ScTaO4 (space group I41/a) by DFT (PBE) => volume 11 Å³ per atom
MoP<sub>3</sub> (space group P2<sub>1</sub>/m), no spin by r2SCAN meta-GGA => density 4.75 g/cm³, cohesive energy 4.26 eV/atom, states at Fermi level 0.34 per eV per atom
orthorhombic intermetallic TbAu2Pb5 (space group No. 38) by r2SCAN meta-GGA => formation energy -0.3 eV per atom
LuCuS<sub>2</sub> (space group P3m1) by HSE06 with spin-orbit coupling => excess of the least direct gap over the band gap by HSE06 with spin-orbit coupling 0.71 eV, narrowing of HSE06's band gap by spin-orbit coupling 0.02 eV
CrTaO<sub>4</sub> (space group I4<sub>1</sub>md) by r2SCAN meta-GGA => largest atomic moment 2.41 μB, magnetisation 0.00 T, lead of parallel spins over the best other order -2 meV per magnetic atom
SbBr<sub>4</sub>Cl (space group Cmcm) by r2SCAN+D4 => volume 36 Å³ per atom
RbMnO<sub>2</sub> (space group Pnma) by DFT (PBE) => magnetic moment 0.0 μB per atom
Mn<sub>2</sub>RuPt<sub>3</sub>Zn<sub>2</sub> (space group P4/mmm) by r2SCAN meta-GGA => magnetic moment 0.0 μB per atom